We ran r2SCAN+U on NaU(SO4)2·H2O (space group P3221, no. 154) and found that its mean net atomic charge of Na from Bader analysis is 0.92 e, its mean net atomic charge of U from Bader analysis is 2.38 e, its mean net atomic charge of H from Bader analysis is 0.63 e, its mean net atomic charge of S from Bader analysis is 4.08 e and its mean net atomic charge of O from Bader analysis is -1.41 e.
When Fe3O2(BO3) ludwigite (space group Pbam, no. 55) is calculated with r2SCAN+U, the bulk/shear modulus ratio is 2.77, the longitudinal wave speed c_L is 7.34 km/s, the transverse sound velocity is 3.63 km/s, the average sound speed v_avg is 4.07 km/s, the Θ_D is 562 K and the minimum phonon thermal conductivity is 1.7 W m-1 K-1.
We ran r2SCAN meta-GGA on Hf2ZnSb3 (space group P-4m2, no. 115) and found that its mean atomic volume is 22 Å³ per atom.
When Cs2KScSb2 (space group Ibam, no. 72) is calculated with r2SCAN+rVV10 shifted to the HSE06 gap, the zero-frequency electronic refractive index is 2.49, the high-frequency dielectric constant is 6.19, the real refractive index (589 nm) is 3.03, the Δn(λ → ∞) is 0.208, the birefringence Δn at 589 nm is 0.395 and the E_onset (direct absorption, α = 1/μm) is 1.81 eV.